DFT results

Compound, Symmetry, Method, Electronic density of states near the Fermi level (within about 0.2 eV) [states/eV per atom]
Ta7Ni, Im-3m, AM05, 0.986